DFT results

MnAuAg (110) [I4mm, No. 107], 11.8 Å thick film by HSE06 → spin polarization around the Fermi energy -20.14 %, maximum local spin moment 4.601 μB
Ta$_{7}$Mo (11-20) [R-3m, No. 166], 11.5 Å thick film by PBEsol → near-Fermi-level density of states (DOS, window half-width ≈ 0.2 eV) 1.176 states/eV per atom
BiSbTe$_{3}$ [Pmn2$_{1}$, No. 31], ultrathin sheet, 2 ML by r2SCAN+D4 → theoretical band gap 0.85 eV
Mg$_{3}$In [P6$_{3}$/mmc, No. 194], germanium incorporated on the indium sublattice (Ge$_{In}$), 1 out of 12 by HSE12s → near-Fermi-level density of states (DOS, window half-width ≈ 0.4 eV) 0.392 states/eV per atom
Sr$_{2}$Pd$_{4}$Zn$_{3}$Al [P-4m2, No. 115], neutral zinc monovacancy (V$_{Zn}$) (4-fold site), 30-atom simulation cell by r2SCAN → near-Fermi-level density of states (DOS, window half-width ≈ 0.4 eV) 0.351 states/eV per atom
Zr2ZnAl, (100) film, about 11 Å thick ({110} on the underlying tetragonal axes), with Ga for the outermost Al by PBEsol → E$_{vac}$ − E$_{F}$ 3.81 eV
FrNa$_{2}$P [Pmmn, No. 59] by r2SCAN+D4 → volume 32.4 Å³/atom
Ti3Mo2Al2C3 [R3m], neutral Mo vacancy (site 1 of 2), 40-atom cell, from the pure elements by PBEsol → defect formation enthalpy ΔH$_{f}$ 3.34 eV
PtNi$_{3}$ (10-10) [R-3m, No. 166], 6.0 Å thick film by BEEF-vdW (remark: doubtful: it includes the strain energy of another functional's geometry) → surface energy per unit area 1.91 J/m^2
La2Sc2O4SeS [Amm2] by HSE06 (remark: doubtful: the cell and its end members may not have kept one structure) → enthalpy of mixing ΔH$_{mix}$ from the Cmcm end members LaScO$_{2}$Se and LaScO$_{2}$S 2.735 meV/atom
BaTa$_{5}$O$_{8}$ [P4/m, No. 83], neutral tantalum monovacancy (V$_{Ta}$) (4-fold site), 28-atom simulation cell by HISS → near-Fermi-level density of states (DOS, window half-width ≈ 0.4 eV) 0.173 states/eV per atom
AlPSe$_{3}$ [C2/m, No. 12], neutral selenium monovacancy (V$_{Se}$) (next to 2 Al and 1 P), 30-atom simulation cell by HSE06+D3(BJ) (remark: doubtful: the moment doesn't fit the electron count, so bands are partly filled on this k-mesh) → theoretical maximum bandgap in the neighbourhood of the Fermi energy 0.880 eV, theoretical E$_{LUMO}$ − E$_{HOMO}$ 0.000 eV, net spin magnetic moment per cell 1 μB, maximum local spin moment 0.415 μB
lanthanum yttriate (LaYO$_{3}$) [P-6m2, No. 187], barium incorporated on the lanthanum sublattice (Ba$_{La}$), 1 out of 6 by r2SCAN+SOC → substitution energy E$_{sub}$ 4.40 eV
In$_{3}$Al$_{2}$GaSb$_{6}$ [P31m, No. 157] by r2SCAN → bulk modulus K 49 GPa
HfPd5In4 [P4/mmm], (101) surface, 9.7 Å film by PBEsol → near-Fermi-level density of states (DOS, window half-width ≈ 0.2 eV) 0.524 states/eV per atom
Sc$_{2}$IrNi$_{2}$Pt [C2/m, No. 12] by PET-OMat-S (machine-learned potential) (remark: doubtful: the cell and its end members may not have kept one structure) → enthalpy of mixing ΔH$_{mix}$ from the R-3m end members Sc$_{2}$IrNi$_{3}$ and Sc$_{2}$IrPt$_{3}$ -47.83 meV/atom